Calculated properties

Task: estimate the HSE06 result for Mg on Al's site in wurtzite AlN (P63mc) (charge 0, spin 1/2, about C3v symmetry, nucleus: Mg with 4 N at 1.99 to 2.25 Å, part of the defect, 2.25 Å from the atom with the most spin).
Answer: ²⁵Mg quadrupolar coupling constant CQ 22.9 MHz, nuclear quadrupole coupling asymmetry η 0.00, N↑ − N↓ in the atom's Voronoi cell 0.022 electrons, s contribution to the site's PAW-sphere spin magnetisation -0.004 electrons, Np↑ − Np↓ in the atom's PAW sphere 0.006 electrons and d-projected spin magnetization within the atom's PAW sphere 0.005 electrons